First-principles data

formula	symmetry	system	theory	remark	result
PbSi4C2Ge3	Imm2	-	rMS-RPBEl	-	electronic density of states near the Fermi level (within about 0.2 eV) 0.141 states/eV per atom
NbIrTiAl	F-43m	-	r2SCAN+SOC	not the ground state	electronic density of states near the Fermi level (within about 0.2 eV) 0.326 states/eV per atom; max. atomic spin moment ms 1.567 μB; maximum absolute local orbital moment 0.022 μB
BaCuGa3	I4mm	fixed BaCuSn3 cell	DFT (LDA)	-	electronic density of states near the Fermi level (within about 0.2 eV) 0.561 states/eV per atom
titanium	P6/mmm	+1.5% uniaxial deformation along [0001], cell otherwise fixed	DFT-r2SCAN	-	electronic density of states near the Fermi level (within about 0.2 eV) 0.852 states/eV per atom; average vF 2.296 10⁵ m/s; E(ε) − E(0) 3.231 meV/atom; tension-positive uniaxial stress 3.880 GPa